Calculated properties

At the PBEsol ΔSCF on r²SCAN+rVV10 geometries level, a surface Hf atom (bonded to 6 O, and to F of the adsorbate; 1.4 Å below the adsorbate-free surface's top heavy atom; one of 2 alike) beside intact adsorbed SiF4 on clean (-111)-oriented monoclinic HfO2 surface (adsorption density 0.76 nm⁻²) (remark: its lab check passed, but had no case like this; at best metastable, as a reacted form is lower; less sure for a transition metal in a compound) shows a hafnium 4f7/2 core-electron binding energy shift (ΔCEBE) from the same level in the substrate of 0.22 eV.